Computed values

one chlorine atom introduced into the amorphous Ru<sub>80</sub>P<sub>20</sub> structure, in one cell, at the most stable site, with nearby atoms Ru 2.30, Ru 2.30, Ru 2.37, Ru 2.37, Ru 2.59, Ru 2.93 Å away / r2SCAN (remark: a learned potential made the glass) / ν<sub>min</sub> of the three Cl modes (host fixed) 286 cm^-1 / frozen-host Cl vibrational frequency ν<sub>2</sub> (second of three in ascending order) 295 cm^-1 / highest of the three Cl vibrational frequencies with host atoms fixed 311 cm^-1
subsurface interstitial Cl under the TiN(100) surface, 1.4 Cl atoms/nm², most stable site 2.15 to 4.3 Å deep / rev-vdW-DF2 / Cl local vibrational mode (LVM) frequency, lowest of three, host frozen 393 cm^-1 / wavenumber ν̃ of the second highest of three localised chlorine vibrations in a static lattice 397 cm^-1 / highest of the three vibrational frequencies of Cl (host atoms fixed) 547 cm^-1